PET-MAD-S 1.6 (machine-learned potential) run on intermetallic BaZn3Al4 (No. 123), substitutional Ge impurity at the Al site, 1 out of 16 finished: substitution energy = 0.08 eV
r²SCAN run on intermetallic Zr3Ag (No. 223), substitutional Cd impurity at the Ag site, 1 out of 8 finished: substitution energy = -0.35 eV
HSE06+D3(BJ) run on Mo3ReS6Se2 (Imm2), Ta substituting for Mo (next to 6 S), 1 in 6 (remark: doubtful: it includes the strain energy of another functional's geometry) finished: substitution energy = -2.42 eV
r²SCAN run on La8AsTe4S3 (No. 166), substitutional O impurity at the S site, 1 out of 6 finished: substitution energy = -0.04 eV
GGA-PBEsol run on strontium aluminum oxide (SrAl4O7) (No. 15), substitutional Hf impurity at the Sr site, 1 out of 4 (remark: doubtful: two programs disagree under PBEsol) finished: substitution energy = 4.91 eV
GGA-PBEsol run on TiRuAl2 (F-43m), Sc substituting for Ti, 1 in 16 finished: substitution energy = 0.46 eV
optB88-vdW run on SC16 GaAs, substitutional Sb impurity at the Ga site, 1 out of 32 (remark: doubtful: it includes the strain energy of another functional's geometry) finished: substitution energy = 1.06 eV
DFT-LDA run on alpha-quartz GeO2 (No. 152), substitutional P impurity at the Ge site, 1 out of 9 (remark: doubtful: it includes the strain energy of another functional's geometry) finished: substitution energy = 0.34 eV
SevenNet-0 (machine-learned potential) run on ordered AlP0.25As0.75 (No. 156), substitutional Se impurity at the As site (site 2 of 3), 1 out of 12 finished: substitution energy = -0.41 eV
GGA-PBEsol run on In5GaP5As (P3m1), Sb substituting for P (site 4 of 5), 1 in 20 finished: substitution energy = 0.71 eV
MACE-MPA-0 (machine-learned potential) run on Hg3AsS4Br (No. 186), substitutional Au impurity at the Hg site, 1 out of 12 finished: substitution energy = 0.59 eV
DFT-LDA run on Cu3SbSe4 (No. 121), substitutional Ir impurity at the Sb site, 1 out of 4 (remark: doubtful: it includes the strain energy of another functional's geometry) finished: substitution energy = 1.58 eV
r²SCAN run on alpha′-Ga2S3 (No. 9), substitutional As impurity at the S site (site 1 of 3), 1 out of 24 finished: substitution energy = 2.00 eV
r²SCAN run on IrCu2O5 (C2/c), N substituting for O (2-fold site), 1 in 30 finished: substitution energy = 2.80 eV
SevenNet-l3i5 (machine-learned potential) run on intermetallic Pd3Cu3In2 (No. 47), substitutional Ag impurity at the Pd site (site 2 of 3), 1 out of 12 finished: substitution energy = 0.90 eV
r2SCAN+SOC run on intermetallic Mg3Pt12Ag (No. 123), substitutional In impurity at the Mg site (site 1 of 2), 1 out of 6 finished: substitution energy = 0.86 eV
r²SCAN run on ordered Hf0.5Ti0.5Zn (No. 123), substitutional Sc impurity at the Ti site, 1 out of 8 finished: substitution energy = -0.15 eV
MACE-MPA-0 (machine-learned potential) run on Y5CuTe4 (I4/m), Au substituting for Cu, 1 in 4 finished: substitution energy = -1.35 eV
optB86b-vdW run on Fe2Al3Si (Fd-3m), Ga substituting for Al, 1 in 12 (remark: doubtful: it includes the strain energy of another functional's geometry) finished: substitution energy = 0.43 eV
r2SCAN+rVV10 run on vysotskite (PdS) (No. 84), substitutional Ni impurity at the Pd site (site 3 of 3), 1 out of 16 finished: substitution energy = 0.22 eV
r²SCAN run on intermetallic SrCuGa2Al (No. 119), substitutional Ge impurity at the Ga site, 1 out of 10 finished: substitution energy = -0.23 eV
r²SCAN run on Ag3PSe4 (Pmn21), Ni substituting for Ag (site 2 of 2), 1 in 12 finished: substitution energy = 0.39 eV
AM05 run on iron aluminum silicide (Fe3Al2Si3) (No. 2), substitutional Ta impurity at the Fe site (12-fold site), 1 out of 12 (remark: doubtful: it includes the strain energy of another functional's geometry) finished: substitution energy = 3.49 eV
GGA-PBEsol run on vanadium cobalt germanide (VCo6Ge) (No. 123), substitutional Si impurity at the Ge site, 1 out of 4 finished: substitution energy = -0.82 eV